DFT results

Task: estimate the DFT-r2SCAN result for GdB₃O₆ (space group R3̄c).
Answer: largest atomic moment 6.87 μB, magnetisation 0.00 T and lead of parallel spins over the best other order -1 meV per magnetic atom

Task: estimate the r2SCAN+U result for Mg3MnO4 (space group Cmmm).
Answer: largest atomic moment 4.22 μB, magnetisation 0.00 T and lead of parallel spins over the best other order -27 meV per magnetic atom

Q: What does DFT-r2SCAN give for Th₂PbO₂ (space group P3̄m1) (remark: the magnetic order is undecided)?
A: The largest atomic moment is 0.09 μB, the magnetisation is 0.09 T and the size of the spin polarisation at Fermi level is 5 %.

Task: estimate the r2SCAN+U result for Nb₄TaNi₄Sb₃O₂₄ (space group P1).
Answer: largest atomic moment 1.71 μB, magnetisation 0.00 T and lead of parallel spins over the best other order -4 meV per magnetic atom

Task: estimate the DFT-r2SCAN result for IrCrMgS₄ (space group Imma).
Answer: largest atomic moment 2.77 μB, magnetisation 0.00 T and lead of parallel spins over the best other order -9 meV per magnetic atom

Q: What does DFT-r2SCAN give for L12 PtCo₃?
A: The largest atomic moment is 2.12 μB, the magnetisation is 1.52 T, the size of the spin polarisation at Fermi level is 67 % and the lead of parallel spins over the best other order is 165 meV per magnetic atom.
In the lab, PtCo3 (hexagonal, P63/mmc) shows a saturation magnetisation of 1.382 T.

Task: estimate the DFT-r2SCAN result for Al₄Co₈Fe₃Ti (space group Pm3̄m).
Answer: largest atomic moment 2.96 μB, magnetisation 1.01 T, size of the spin polarisation at Fermi level 99 % and lead of parallel spins over the best other order 137 meV per magnetic atom

Task: estimate the DFT-r2SCAN result for MnCoAl2 (space group I4/mmm).
Answer: largest atomic moment 3.12 μB, magnetisation 0.00 T, size of the spin polarisation at Fermi level 0.00 % and lead of parallel spins over the best other order -50 meV per magnetic atom

Task: estimate the DFT-r2SCAN result for V₅O₄S (space group P6₃/mmc).
Answer: largest atomic moment 2.11 μB, magnetisation 0.00 T and lead of parallel spins over the best other order -416 meV per magnetic atom

Q: What does DFT-r2SCAN give for Mn4Ni3As4 (space group P-43m)?
A: The largest atomic moment is 3.91 μB, the magnetisation is 1.11 T, the size of the spin polarisation at Fermi level is 68 % and the lead of parallel spins over the best other order is 55 meV per magnetic atom.

Q: What does r2SCAN+U give for CoK₂O₃ (space group Cmcm)?
A: The largest atomic moment is 2.85 μB, the magnetisation is 0.00 T and the lead of parallel spins over the best other order is -327 meV per magnetic atom.

Task: estimate the r2SCAN+U result for La2Mn2O7 (space group Fd-3m).
Answer: largest atomic moment 2.80 μB, magnetisation 0.51 T and lead of parallel spins over the best other order 8 meV per magnetic atom